DFT results

At the rev-vdW-DF2 level, a layer of atomic hydrogen on the (100) surface of copper (15.4 H atoms/nm²) (remark: this method missed its lab check on pure metals) shows a mean adsorption energy per H atom relative to gaseous ½ H2, negative if exothermic of -0.02 eV.
According to rev-vdW-DF2, a layer of atomic H on the ferromagnetic Co(0001) surface (10.5 H atoms/nm²) (remark: this method missed its lab check on pure metals) has a mean adsorption energy per H atom relative to gaseous ½ H2, negative if exothermic of -0.51 eV.